Calculated properties

Calculations on CoRu4Al5 (P4/mmm) with r²SCAN yield a cell volume per atom of 12.9 Å³/atom.
Calculations on Pu2Ti2O7 (C2/m) with r2SCAN+U yield a cell volume per atom of 16.0 Å³/atom.
With r²SCAN, we obtain for monoclinic Cs2 F4 O2 Pu1 (C2/m, #12) a cell volume per atom of 20.2 Å³/atom.
Calculations on rhombohedral Br6 In1 Sc1 Tl2 (R-3, #148) with r2SCAN+rVV10 yield a cell volume per atom of 33.7 Å³/atom.
With r2SCAN+U, we obtain for Cs3WCl2F6 (C2/m) a cell volume per atom of 29.8 Å³/atom.
Calculations on monoclinic Br6 Cs1 Pb1 Ru1 (C2, #5) with r2SCAN+rVV10 yield a cell volume per atom of 35.7 Å³/atom.
With r²SCAN, we obtain for Cs2RuO2F4 (C2/m) a cell volume per atom of 18.7 Å³/atom.
Calculations on orthorhombic In1 Sc1 Sn1 Zn1 (Pmmm, #47) with r²SCAN yield a cell volume per atom of 20.7 Å³/atom.
Calculations on orthorhombic Ca8 Pd2 Rh3 (Cmmm, #65) with r²SCAN yield a cell volume per atom of 25.7 Å³/atom.
With r2SCAN+rVV10, we obtain for monoclinic Na2 Pa1 Se6 U2 (C2/m, #12) a cell volume per atom of 28.5 Å³/atom.
With r²SCAN, we obtain for trigonal In1 O6 Te1 Y1 (P-31c, #163) a cell volume per atom of 13.2 Å³/atom.
With r2SCAN+rVV10, we obtain for monoclinic Br16 Ca3 Pb5 (Cm, #8) a cell volume per atom of 35.6 Å³/atom.
Calculations on orthorhombic Dy2 Ge5 Rh3 (Ibam, #72) with r²SCAN yield a cell volume per atom of 17.6 Å³/atom.
With r²SCAN, we obtain for Mg5AgZn2 (I4/mcm) a cell volume per atom of 19.4 Å³/atom.
With r²SCAN, we obtain for Sc2Fe2Ga (Immm) a cell volume per atom of 16.7 Å³/atom.
Calculations on LiPdIn2 (Fm-3m) with r²SCAN yield a cell volume per atom of 17.6 Å³/atom.
With r²SCAN, we obtain for tetragonal Ga1 P1 Ru2 (P4/mmm, #123) a cell volume per atom of 12.9 Å³/atom.
Calculations on orthorhombic Ag1 Cd1 Cl5 K2 (Cmc2_1, #36) with r2SCAN+rVV10 yield a cell volume per atom of 25.5 Å³/atom.
With r²SCAN, we obtain for orthorhombic Ag10 Sr1 Y1 (Pmmm, #47) a cell volume per atom of 20.9 Å³/atom.
Calculations on monoclinic Br12 Ge1 Mg5 (C2/m, #12) with r2SCAN+rVV10 yield a cell volume per atom of 27.0 Å³/atom.
Calculations on rhombohedral ZnTiF6·6H2O (R-3, #148) with r2SCAN+rVV10 yield a cell volume per atom of 9.6 Å³/atom.
With r²SCAN, we obtain for Zr6NbIn (Pm-3) a cell volume per atom of 22.2 Å³/atom.
Calculations on monoclinic Li4 O6 Pt1 Ti1 (C2, #5) with r²SCAN yield a cell volume per atom of 8.9 Å³/atom.
With r²SCAN, we obtain for monoclinic K3 O6 Tb2 Y1 (C2/m, #12) a cell volume per atom of 16.2 Å³/atom.